AlCdY [#194] by BEEF-vdW => E_f -0.4 eV per atom
CuIn3 [#194] by r²SCAN => E_f 0.2 eV per atom
Ca2GeSe4 [#65] by SevenNet-l3i5 (machine-learned potential) => E_f -1.2 eV per atom
Ag4Sn [#12] by PET-MAD-S 1.6 (machine-learned potential) (remark: doubtful) => E_f 0.0 eV per atom
InSbSn [#186] by HSE (remark: doubtful: it includes the strain energy of another functional's geometry) => E_f 0.0 eV per atom
BiSbTe3 [#12] by SG4 => E_f 0.0 eV per atom
EuNiSn3 [#107] by GGA-PBEsol => E_f -0.5 eV per atom
CsAuF6 (cesium hexafluoroaurate) [#148] by HSE => E_f -1.5 eV per atom
Hg2Cd3S3Se2 [R3m] by TPSS (remark: doubtful: it includes the strain energy of another functional's geometry) => E_f -0.4 eV per atom
C7Si4Zr3 [#160] by SevenNet-0 (machine-learned potential) => E_f -0.1 eV per atom
Al3Hf3Pd2 [#189] by r2SCAN+SOC => E_f -0.6 eV per atom
BiGaIr2Nb2 [#122] by vdW-DF2 => E_f -0.3 eV per atom
Sr2Pt4AgP3 [P-4m2] by N12 => E_f -0.6 eV per atom
C5HfSi2Ta2 [#160] by GGA-PBEsol => E_f 0.0 eV per atom
Ni2PtZr5 [#115] by GGA-PBEsol => E_f -0.3 eV per atom
Fe3Ir2Ni5 [#156] by MACE-MPA-0 (machine-learned potential) => E_f 0.1 eV per atom